Calculated properties

a collision-limit estimate on ωB97M(2)//PBE0-D3(BJ) run on the gas-phase reaction [Ga(OMe)]2 → 2 Ga(OMe) (remark: not checked against measurements) finished: log10 of an upper bound on the high-pressure rate constant in s⁻¹ (200 °C) = 4.8, log10 of an upper bound on the high-pressure rate constant in s⁻¹ (300 °C) = 7.1, log10 of an upper bound on the high-pressure rate constant in s⁻¹ (400 °C) = 8.7
HSE06 ΔSCF on r2SCAN+rVV10 geometries run on bare non-crystalline Al2O3, Cl atom (bonded to Al, and to Al of the surface) of intact adsorbed AlMe2Cl, coverage 0.90 per nm² (remark: not checked against measurements; one small patch, and a learned potential made the glass; at best metastable, as a reacted form is lower) finished: core-level Cl 2p3/2 binding-energy shift (relative to Cl bonded to Al in gaseous AlMe2Cl) = 0.11 eV
RPBE//rev-vdW-DF2 run on molybdenum film growth reaction Mo(CH2CHCH2)4(g) + 12 O2(g) → Mo(s) + 12 CO2(g) + 10 H2(g) (remark: this method missed its lab check, putting depositions too far uphill) finished: electronic reaction energy = -47.94 eV, reaction free energy with each gas at 1 bar (200 °C) = -54.51 eV, reaction free energy with each gas at 1 bar (300 °C) = -55.57 eV, reaction free energy with each gas at 1 bar (400 °C) = -56.66 eV
optB88-vdW//r2SCAN+rVV10 run on bare platinum(111), reaction HfCp2Me2 → Hf(C5H5)2Me* + Me* (HfCp2Me2 = bis(cyclopentadienyl)dimethylhafnium), 1.07 nm² cell (remark: r2SCAN+rVV10 missed its lab check on barriers; a lower path may exist; a lower, reacted state exists; its electronic state is in doubt) finished: activation barrier (from the adsorbed state) = 0.32 eV
DD-RSH-CAM run on 2H-MoS2 (P6_3/mmc), Mo-site Li finished: transition level above valence band (0/-1) = 0.15 eV, transition level below conduction band (0/-1) = 1.31 eV
HSE06 on r2SCAN geometries run on indium gallium oxide (amorphous, 2 In per 1 Ga), O atom (bonded to 3 In and 1 Ga; to 2 In and 1 Ga without the defect; 2.83 Å from the defect) at an O vacancy holding one H (charge +1; as H on metal; the missing O was bonded to 3 In and 1 Ga; nearest metals In at 2.1 Å, Ga at 2.1 Å, In at 2.4 Å, In at 2.6 Å and In at 3.3 Å) (remark: such values missed their lab check; a learned potential made the glass) finished: quadrupole coupling C_Q of ¹⁷O = 4.63 MHz
r2SCAN on r2SCAN+rVV10 geometries run on InGaZnO4 (amorphous, 6.9 surface OH per nm²), surface O atom (bonded to Ga and Zn, and to Ga of the adsorbate; 0.6 Å below the adsorbate-free surface's top heavy atom) beside reacted GaMe3 (split into C2H6Ga (on O) and CH3 (on Ga)), coverage 0.86 per nm² (remark: one small patch, and a learned potential made the glass; the surface is metastable, as it has a lower form; other products may be lower) finished: Bader charge of O (ground state) = -1.28 e, Bader charge of O (with the core hole, counting its charge) = -0.78 e
PBEsol run on 4H-SiC (P63mc), interstitial Mg, in the lowest form on its migration path (remark: not checked against measurements) finished: lowest principal value of the elastic dipole (positive if it expands the crystal) (charge +2, Fermi level at the valence band top) = 5.9 eV, middle principal value of the elastic dipole (positive if it expands the crystal) (charge +2, Fermi level at the valence band top) = 19.1 eV, highest principal value of the elastic dipole (positive if it expands the crystal) (charge +2, Fermi level at the valence band top) = 19.1 eV